DFT results

* PaOBr (space group R-3m): r2SCAN+rVV10 average QTAIM atomic volume of Pa 20.6 Å3, average QTAIM atomic volume of O 11.6 Å3, average QTAIM atomic volume of Br 34.4 Å3
* NpPd5Al2 (space group I4/mmm): r2SCAN average QTAIM atomic volume of Np 18.9 Å3, average QTAIM atomic volume of Pd 19.7 Å3, average QTAIM atomic volume of Al 5.9 Å3
* La4SnBiSe2 (space group P2/m): r2SCAN+rVV10 average QTAIM atomic volume of La 24.5 Å3, average QTAIM atomic volume of Sn 43.6 Å3, average QTAIM atomic volume of Bi 44.4 Å3, average QTAIM atomic volume of Se 35.4 Å3
* BaSn(SO4)2 (space group P-3): r2SCAN average QTAIM atomic volume of Ba 24.0 Å3, average QTAIM atomic volume of Sn 22.3 Å3, average QTAIM atomic volume of S 3.6 Å3, average QTAIM atomic volume of O 16.7 Å3